Task: estimate the SevenNet-l3i5 (machine-learned potential) result for monoclinic Ca2YAgSe4 (P2/m).
Answer: shear modulus (Hill average) 23.03 GPa, Young's modulus (Hill average) 60.40 GPa, Poisson's ratio (Hill average) 0.311, longitudinal speed of sound in a polycrystal 4.171 km/s, transverse speed of sound in a polycrystal 2.183 km/s and elastic Debye temperature 247.1 K

Q: What does rVV10 give for rhombohedral Sn3S3Se2Te (R3)?
A: The shear modulus (Hill average) is 16.38 GPa, the Young's modulus (Hill average) is 42.46 GPa, the elastic constant C11 is 92.84 GPa, the elastic constant C12 is 30.29 GPa and the elastic constant C13 is 20.29 GPa.

Task: estimate the PET-OMAD-S (machine-learned potential) result for tetragonal ordered NaBa0.5Sr0.5As (P-4m2).
Answer: shear modulus (Hill average) 11.29 GPa, Young's modulus (Hill average) 29.85 GPa, elastic constant C11 43.38 GPa, elastic constant C12 24.43 GPa, elastic constant C13 16.07 GPa and elastic constant C33 51.63 GPa

Q: What does SevenNet-l3i5 (machine-learned potential) give for orthorhombic Rb2ZnI3Cl (Immm)?
A: The shear modulus (Hill average) is 3.04 GPa, the Young's modulus (Hill average) is 8.42 GPa, the Poisson's ratio (Hill average) is 0.384, the longitudinal speed of sound in a polycrystal is 2.025 km/s, the transverse speed of sound in a polycrystal is 0.880 km/s and the elastic Debye temperature is 86.98 K.

Task: estimate the PET-OMAD-S (machine-learned potential) result for Ga5P2As2Sb (Imm2).
Answer: shear modulus (Hill average) 37.37 GPa, Young's modulus (Hill average) 94.13 GPa, Poisson's ratio (Hill average) 0.259, Vickers hardness (empirical estimate) 5.643 GPa, longitudinal speed of sound in a polycrystal 4.791 km/s and transverse speed of sound in a polycrystal 2.731 km/s

Task: estimate the SevenNet-l3i5 (machine-learned potential) result for WMo2VC4 (Pmm2).
Answer: shear modulus (Hill average) 172.6 GPa, Young's modulus (Hill average) 447.0 GPa, Poisson's ratio (Hill average) 0.295, longitudinal speed of sound in a polycrystal 7.842 km/s, transverse speed of sound in a polycrystal 4.230 km/s and elastic Debye temperature 647.9 K

Task: estimate the PET-OMAD-S (machine-learned potential) result for LiNbO3-type magnesium titanium trioxide (R3c).
Answer: shear modulus (Hill average) 77.59 GPa, Young's modulus (Hill average) 201.5 GPa, elastic constant C11 306.7 GPa, elastic constant C12 129.4 GPa, elastic constant C13 99.69 GPa and elastic constant C33 246.6 GPa

Task: estimate the PET-OMat-S (machine-learned potential) result for Ir2CoAl3 (P4/mmm).
Answer: shear modulus (Hill average) 117.0 GPa, Young's modulus (Hill average) 295.8 GPa, elastic constant C11 349.1 GPa, elastic constant C12 137.9 GPa, elastic constant C13 140.7 GPa and elastic constant C33 343.9 GPa

Q: What does PET-MAD-S 1.6 (machine-learned potential) give for Mg7In (P-6m2)?
A: The shear modulus (Hill average) is 20.45 GPa, the Young's modulus (Hill average) is 52.41 GPa, the elastic constant C11 is 68.64 GPa, the elastic constant C12 is 29.51 GPa, the elastic constant C13 is 23.78 GPa and the elastic constant C33 is 68.51 GPa.

Q: What does DFT-PBEsol give for tetragonal Na2TlPS4 (I-42m)?
A: The shear modulus (Hill average) is 7.60 GPa, the Young's modulus (Hill average) is 20.82 GPa, the elastic constant C11 is 52.61 GPa, the elastic constant C12 is 18.65 GPa and the elastic constant C13 is 16.98 GPa.

Q: What does DFT-PBEsol give for Ba3Hf2ZrO9 (Cmmm)?
A: The shear modulus (Hill average) is 103.3 GPa, the Young's modulus (Hill average) is 256.9 GPa, the Poisson's ratio (Hill average) is 0.244, the longitudinal speed of sound in a polycrystal is 6.296 km/s and the transverse speed of sound in a polycrystal is 3.664 km/s.

Q: What does DFT-PBEsol give for cubic Ca3CdF8 (Pm-3m)?
A: The shear modulus (Hill average) is 38.75 GPa, the Young's modulus (Hill average) is 102.0 GPa, the highest zone-centre vibration of the computed cell is 394.0 cm⁻¹, the energy of mixing from CaF2 and CdF2 in the Fm-3m structure is 1.918 meV/atom, the Poisson's ratio (Hill average) is 0.316 and the longitudinal speed of sound in a polycrystal is 6.000 km/s.

Task: estimate the PET-OMat-S (machine-learned potential) result for rhombohedral Mo2GaC (R3m).
Answer: shear modulus (Hill average) 92.74 GPa, Young's modulus (Hill average) 238.0 GPa, elastic constant C11 279.0 GPa, elastic constant C12 102.8 GPa, elastic constant C13 148.1 GPa and elastic constant C33 304.6 GPa

Task: estimate the SevenNet-0 (machine-learned potential) result for rhombohedral Sr2IrGe (R3m).
Answer: shear modulus (Hill average) 4.14 GPa, Young's modulus (Hill average) 11.41 GPa, elastic constant C11 57.71 GPa, elastic constant C12 43.13 GPa, elastic constant C13 1.93 GPa and elastic constant C33 7.60 GPa

Task: estimate the SevenNet-l3i5 (machine-learned potential) result for monoclinic HfZr2N4 (Cm).
Answer: shear modulus (Hill average) 94.85 GPa, Young's modulus (Hill average) 240.2 GPa, highest zone-centre vibration of the computed cell 673.9 cm⁻¹, energy of mixing from Hf3N4 and Zr3N4 in the C2/m structure -2.365 meV/atom, Poisson's ratio (Hill average) 0.266 and longitudinal speed of sound in a polycrystal 6.417 km/s

Task: estimate the PET-OMat-S+D3(BJ) (machine-learned potential) result for trigonal AlSiS3 (P-31m).
Answer: shear modulus (Hill average) 17.41 GPa, Young's modulus (Hill average) 45.77 GPa, elastic constant C11 162.8 GPa, elastic constant C12 39.21 GPa, elastic constant C13 8.87 GPa and elastic constant C33 35.47 GPa